formula & symmetry & case & method & remark & segregation energy per Bi atom from the bulk to the relaxed fracture surface (negative for an embrittler) [eV] & change in relaxed work of separation ΔW_sep/W_sep,0 relative to the pure crystal [%] \\
\hline
Mo & Im-3m & cleavage through a sheet of Bi on Mo sites in the (100) plane, 2.52 Bi per nm² or 1 per 4 primitive cells of the plane, neutral cell, cut between atomic planes 1.58 Å apart & PBEsol on rescaled r²SCAN geometries & the same calculation in r2SCAN missed its lab check; may be of another magnetic state & -4.42 & -25.5 \\